Simulation summary

HgP4 [P2_1/c], neutral P vacancy (V_P) (next to 2 P), 40-atom cell, P-rich | DFT-LDA (remark: doubtful: it includes the strain energy of another functional's geometry) | formation energy E_f: 1.52 eV
MnB2 [P6/mmm], neutral H interstitial defect (H_i), 24-atom cell, B-rich | MACE-MPA-0 (machine-learned potential) | formation energy E_f: 1.42 eV
GeSb2Te4 [R3m], sheet, 1 layer | r2SCAN+rVV10 (remark: doubtful) | EA: 4.75 eV
AlGa2In3Sb6 [P3m1], Mg dopant on an In site (Mg_In) (site 3 of 3), 1 in 9 | GGA-PBEsol | calculated gap between the highest occupied and lowest unoccupied levels: 0.000 eV
NiSi2 [Fm-3m], (111) surface, 9.4 Å film | GGA-PBEsol | mean density of states in a window of roughly ±0.2 eV centred on EF: 0.359 states/eV per atom
ordered Sn0.25Ge0.75Te [Cm], (010) surface, 10.6 Å film | PET-OMAD-S (machine-learned potential) | surface formation energy: 0.45 J m-2
YMnAl [P4/nmm], (100) surface, 8.4 Å film | GGA-PBEsol | magnetization M: 0.81 μB/atom
W2S3Te [R3m] | GGA-PBE | calculated maximum bandgap in the neighbourhood of the Fermi energy: 0.471 eV | calculated gap between the highest occupied and lowest unoccupied levels: 0.471 eV